Compound  Space group  System  Theory  Remark  a_iso(¹⁹F) [MHz]  Anisotropic ¹⁹F hyperfine constant b (A∥ = a + 2b) [MHz]
alpha-quartz silica  P3_221, No. 154  F–vacancy complex (F(O)–V(Si)), charge -2, spin 1/2, about C1 symmetry, nucleus: F with 1 Si at 1.57 Å, part of the defect, 2.68 Å from the atom with the most spin  r²SCAN on HSE06 geometries  HSE06, which gave the structure, may spread the hole too far; in a test radical the isotropic part was over 25% off the all-electron value  -14.5  2.20